DFT results

GGA-PBEsol run on C8MoNb2Ta5 (space group C2/m, monoclinic) finished: density of states within about 0.4 eV of the Fermi level = 0.330 states/eV per atom
rMS-RPBEl run on Al2La3 (space group P4/mbm, tetragonal) finished: density of states within about 0.4 eV of the Fermi level = 1.232 states/eV per atom